Calculated properties

wurtzite GaN (P63mc), Al on Ga's site next to Ca on Ga's site, charge 0, spin 1/2, about C1 symmetry, nucleus: N with 4 Ga at 1.92 to 1.96 Å, 2.89 Å from the atom with the most spin by HSE06 → a_iso(¹⁴N) 3.97 MHz, ¹⁴N anisotropic hyperfine constant b (A∥ = a + 2b) 3.43 MHz, ¹⁴N nuclear quadrupole coupling constant 0.26 MHz, η 0.42, ∫(ρ↑ − ρ↓) dV over the atom's Voronoi cell 0.060 electrons, s-orbital spin population in the atom's PAW sphere 0.002 electrons
wurtzite AlN (P6₃mc), lithium–gallium defect pair (Li(Al)–Ga(Al)), charge 0, spin 1, about Cs symmetry, nucleus: N with 2 Al at 1.89 Å, 1 Ga at 1.93 Å and 1 Li at 2.27 Å, 3.46 Å from the atom with the most spin by DD-PBE0 on HSE06 geometries → a_iso(¹⁴N) 11.0 MHz, ¹⁴N anisotropic hyperfine constant b (A∥ = a + 2b) 17.0 MHz, ¹⁴N nuclear quadrupole coupling constant 4.97 MHz, ∫(ρ↑ − ρ↓) dV over the atom's Voronoi cell 0.725 electrons
beta-Si₃N₄, interstitial rhodium atom, charge -2, spin 1/2, about C3h symmetry, nucleus: N with 3 Si at 1.73 to 1.74 Å, 5.43 Å from the atom with the most spin, mean of 6 alike by PBEsol on HSE06 geometries (remark: this charge is never the stable one) → a_iso(¹⁴N) 2.31 MHz, ¹⁴N anisotropic hyperfine constant b (A∥ = a + 2b) 0.08 MHz, ¹⁴N nuclear quadrupole coupling constant -2.28 MHz, ∫(ρ↑ − ρ↓) dV over the atom's Voronoi cell 0.003 electrons